Computed values

an isolated Mo adatom on 1 ML pseudomorphic Ru/Mo(110) was studied in RPBE (remark: not checked against measurements; the added element's arrangement is assumed), where its adatom migration barrier for hopping in the most favorable direction equals 0.622 eV and its exchange diffusion barrier with a surface atom equals 0.621 eV.
an isolated Cu adatom on Cu(111) with 0.25 ML O was studied in RPBE (remark: not checked against measurements; the added element's arrangement is assumed), where its adatom migration barrier for hopping in the most favorable direction equals 0.787 eV.
an isolated Cu adatom on Ru(0001) with 25% Sb in the top layer was studied in RPBE (remark: not checked against measurements; the added element's arrangement is assumed), where its adatom migration barrier for hopping in the most favorable direction equals 0.493 eV and its exchange diffusion barrier with a surface atom equals 0.812 eV.